First-principles data

PBEsol on HSE06 geometries predicts that the $\mathrm{Mg_{Hf}}$-$\mathrm{C_{O}}$ associate in monoclinic HfO$_{2}$ (charge +1, spin 1/2, on the O site with 3 Hf at a mean 2.08 Å, about C1 symmetry) has a net spin on all the C atoms of 0.54 electrons, a net spin on all the Hf atoms of 0.09 electrons, a net spin on all the Mg atoms of 0.05 electrons and a net spin on all the O atoms of 0.32 electrons.
PBEsol on HSE06 geometries gives $\mathrm{Tc_{C}}$ in cubic diamond (C) (charge +1, spin 1, about Td symmetry) a net spin on all the C atoms of 0.56 electrons and a net spin on all the Tc atoms of 1.44 electrons.
PBEsol on HSE06 geometries predicts that the complex formed by a vanadium-for-Si substitution and a Cl-for-C substitution in 4H-SiC (4H polytype, charge +3, spin 1/2, on the quasi-cubic site of C and the quasi-cubic site of Si, about Cs symmetry) has a net spin on all the C atoms of 0.09 electrons, a net spin on all the Cl atoms of 0.01 electrons, a net spin on all the Si atoms of 0.08 electrons and a net spin on all the V atoms of 0.82 electrons.
DD-PBE0 on HSE06 geometries predicts that C on O's site next to interstitial Na in α-quartz SiO2 (P3221) (charge 0, spin 1/2, about C1 symmetry) has a net spin on all the C atoms of 0.84 electrons, a net spin on all the Na atoms of 0.00 electrons, a net spin on all the O atoms of 0.12 electrons and a net spin on all the Si atoms of 0.04 electrons.